{"compound": "ramsdellite MnO2", "space_group": "Pnma", "system": "(100) surface, 4.5 Å film", "method": "r²SCAN", "remark": "not the ground state; doubtful: it includes the strain energy of another functional's geometry", "surface energy [J/m²]": 1.19}
{"compound": "MgZnO2", "space_group": "P3m1", "system": "(11-20) surface, 6.5 Å film", "method": "r²SCAN", "remark": "doubtful: it includes the strain energy of another functional's geometry", "surface energy [J/m²]": 1.34}
{"compound": "tetragonal HgPt2Fe (110)", "space_group": "P4/mmm", "system": "film thickness 8.1 Å", "method": "LDA", "remark": "doubtful: it includes the strain energy of another functional's geometry", "surface energy [J/m²]": 2.27}
{"compound": "C14 Mn2Zr (10-10)", "space_group": "P63/mmc", "system": "film thickness 12.6 Å", "method": "PET-OMat-S (machine-learned potential)", "surface energy [J/m²]": 2.11}
{"compound": "trigonal HgSe (10-10)", "space_group": "P3221", "system": "film thickness 12.4 Å", "method": "SCAN", "remark": "doubtful: it includes the strain energy of another functional's geometry", "surface energy [J/m²]": 0.27}
{"compound": "galena (PbS)", "space_group": "Fm-3m", "system": "(001) surface, 15.1 Å film", "method": "GGA-PBEsol", "remark": "doubtful: it includes the strain energy of another functional's geometry", "surface energy [J/m²]": 0.26}
{"compound": "MgSiO3", "space_group": "R3c", "system": "(11-20) surface, 7.3 Å film", "method": "PBEsol+D3(BJ)", "remark": "doubtful: it includes the strain energy of another functional's geometry", "surface energy [J/m²]": 2.02}
{"compound": "tetragonal WAs (110)", "space_group": "I41md", "system": "film thickness 4.7 Å", "method": "LDA", "surface energy [J/m²]": 1.37}
{"compound": "zinc blende TaC (110)", "system": "film thickness 15.3 Å", "method": "GGA-PBE", "remark": "doubtful: it includes the strain energy of another functional's geometry", "surface energy [J/m²]": 2.31, "lab value": "TaC (phase not stated): mean surface energy 1.29 J/m² (1373 K)"}
{"compound": "tetragonal ordered Sc0.5In0.5N (001)", "space_group": "I41/amd", "system": "film thickness 4.5 Å", "method": "PET-OMAD-S (machine-learned potential)", "surface energy [J/m²]": 1.07}
{"compound": "orthorhombic In4Au (110)", "space_group": "Ccce", "system": "film thickness 11.4 Å", "method": "GGA-PBE", "surface energy [J/m²]": 0.43}
{"compound": "Cs2GeCl6", "space_group": "Fm-3m", "system": "(111) surface, 5.9 Å film", "method": "GGA-PBEsol", "surface energy [J/m²]": 0.07}
{"compound": "cerussite (PbCO3)", "system": "(010)-oriented surface, film thickness 5.2 Å", "method": "MACE-MPA-0 (machine-learned potential)", "surface energy [J/m²]": 0.32}
{"compound": "rock-salt KCl", "space_group": "Fm-3m", "system": "(001) surface, 6.2 Å film", "method": "GGA-PBE", "remark": "doubtful: it includes the strain energy of another functional's geometry", "surface energy [J/m²]": 0.17, "lab value": "surface energy 0.11 J/m² ((001) face, extrapolated to 0 K, cleavage or contact angle)"}
{"compound": "S-phase Al2CuMg (001)", "system": "film thickness 7.1 Å", "method": "GGA-PBEsol", "surface energy [J/m²]": 1.58}
{"compound": "rock salt KF (001)", "system": "film thickness 8.1 Å", "method": "GGA-PBEsol", "remark": "doubtful: it includes the strain energy of another functional's geometry", "surface energy [J/m²]": 0.21}